Simulation summary

With r2SCAN meta-GGA, we obtain for recoil-free γ-ray resonance absorption by iridium-193 in IrMoNb₂ (P4/mmm) an Ir Mössbauer ΔEQ of 3.13 mm/s, a Vzz(Ir) of 20.3 ×10²¹ V/m² and an asymmetry parameter η of the Ir EFG tensor of 0.00.
Calculations on a vanadium antisite on the lanthanum site in monazite-type lanthanum orthovanadate (in the growth regime where the defect forms most readily) with r²SCAN with HSE06 band edges yield a formation energy for EF in the middle of the band gap of 2.11 eV.
With r²SCAN+rVV10 with HSE06 band edges, we obtain for Ia-3 Mg3P2(110) on I4/mmm Bi2O2Se(103) a conduction band offset (Mg₃P₂ relative to Bi₂O₂Se) of 1.30 eV.
With HSE06+SOC, we obtain for n-type conduction in Zn₂Ca₂P₃ (C2/m) a thermopower S with 1e+21 carriers/cm³ at 300 K of -9 μV K⁻¹.
Calculations on IrNbTi₂ (Ama2) with r2SCAN meta-GGA yield an Ir NQCC (absolute value) of 57.6 MHz and a highest Ir NQR frequency of 32.6 MHz.
With r²SCAN with HSE06 band edges, we obtain for titanium at the niobium position in foordite tin niobate (in the growth regime where the defect forms most readily) (remark: further charges may be stable) a formation energy for EF in the middle of the band gap of 0.55 eV.
With r²SCAN with HSE06 band edges, we obtain for V on Ga's site in InGa7N8 (Cm) (site 4b at 0.25 0.25 0.5, in equilibrium with the phases into which the crystal would decompose) (remark: further charges may be stable) a formation energy for EF in the middle of the band gap of 0.50 eV.
Calculations on IrSc₆O₁₂ (R3̄) with r2SCAN meta-GGA yield a Vzz(Ir) of 8.20 ×10²¹ V/m² and an asymmetry parameter η of the Ir EFG tensor of 0.02.
Calculations on recoil-free γ-ray resonance absorption by iridium-193 in IrBaO₂ (Cmcm) with r2SCAN meta-GGA yield an Ir Mössbauer ΔEQ of 1.74 mm/s, a Vzz(Ir) of 10.4 ×10²¹ V/m² and an asymmetry parameter η of the Ir EFG tensor of 0.72.
With r2SCAN meta-GGA, we obtain for TiIrZn2 (Pmmn) a Vzz(Ir) of -5.21 ×10²¹ V/m² and an asymmetry parameter η of the Ir EFG tensor of 0.61.
Calculations on R-3m Bi2Te2S(0001) on I41/amd GdVO4(100) with r²SCAN+rVV10 with HSE06 band edges (remark: 4f levels left out; this method missed its lab check) yield a conduction band offset (Bi₂Te₂S relative to GdVO₄) of -1.18 eV.
Calculations on holes in rubidium chloroplatinate (Rb₂PtCl₆) (Fm3̄m) with HSE06+SOC yield a thermopower S with 1e+18 carriers/cm³ at 300 K of 741 μV K⁻¹, a thermopower S with 1e+19 carriers/cm³ at 300 K of 543 μV K⁻¹, a thermopower S with 1e+20 carriers/cm³ at 300 K of 345 μV K⁻¹ and a thermopower S with 1e+21 carriers/cm³ at 300 K of 150 μV K⁻¹.
Calculations on AgBa₄P (P4/mmm) with r2SCAN meta-GGA yield a transport spin polarisation of 29 %.
Calculations on a tetragonal PbTiO₃(100)/rhombohedral Bi₂GeTe₄(0001) junction with r²SCAN+rVV10 with HSE06 band edges (remark: this method missed its lab check) yield a conduction band offset (PbTiO₃ relative to Bi₂GeTe₄) of 1.97 eV.
Calculations on n-type conduction in lithium yttrium tetrafluoride (LiYF₄) (I4₁/a) with HSE06+SOC yield a thermopower S with 1e+18 carriers/cm³ at 900 K of -759 μV K⁻¹, a thermopower S with 1e+19 carriers/cm³ at 900 K of -561 μV K⁻¹, a thermopower S with 1e+20 carriers/cm³ at 900 K of -367 μV K⁻¹ and a thermopower S with 1e+21 carriers/cm³ at 900 K of -200 μV K⁻¹.
With r²SCAN+rVV10 with HSE06 band edges, we obtain for Cl on O's site in C7H7NO6Sr (P-1) (site 2i at 0.35 0.85 0.47, in equilibrium with the phases into which the crystal would decompose) a formation energy for EF in the middle of the band gap of 1.75 eV.
Calculations on S on N's site in Zn2AlO2N (Cmc21) (in equilibrium with the phases into which the crystal would decompose) with r²SCAN with HSE06 band edges (remark: further charges may be stable) yield a defect formation energy ΔHD,q (q = +1, EF = EV) of -0.04 eV.
With r2SCAN meta-GGA, we obtain for Ga₁₆Co₇Ti₆ (I4/mmm) a C12 of 47.7 GPa and a C13 of 99.8 GPa.
With r2SCAN meta-GGA, we obtain for Nd3Pt2 (R-3) a Vzz(Pt) of -18.6 ×10²¹ V/m² and an asymmetry parameter η of the Pt EFG tensor of 0.22.
With r²SCAN with HSE06 band edges, we obtain for aluminum at the titanium position in Ruddlesden–Popper Ti₂Nd₂O₅S₂ (in the growth regime where the defect forms most readily) a formation energy for EF in the middle of the band gap of 0.66 eV.
Calculations on a neutral indium vacancy defect in In₂Zn₅Ba₃O₁₁ (F4̄3m) (under indium-rich conditions) with r2SCAN meta-GGA (remark: ends as Zn on In's site beside a vacancy of Zn) yield a formation energy E_f of 8.06 eV.
Calculations on a neutral nickel vacancy defect in Al₄IrNiCo₂ (R3̄m) (under nickel-rich conditions) with r2SCAN meta-GGA (remark: ends as Co on Ni's site beside a vacancy of Co) yield a formation energy E_f of 1.27 eV.
Calculations on CoNi3Al4 (P4/mmm) with r²SCAN+SOC yield an orbital contribution to the Co magnetic moment with spins oriented along the c axis of 0.019 Bohr magnetons and an orbital moment per Co atom (M ∥ a) of 0.025 Bohr magnetons.
With r2SCAN meta-GGA, we obtain for Al₂Pt₉Ni (P4/mmm) a Vzz(Ni) of -10.1 ×10²¹ V/m², an asymmetry parameter η of the Ni EFG tensor of 0.22, a Ni NQCC (absolute value) of 39.5 MHz and a highest Ni NQR frequency of 19.9 MHz.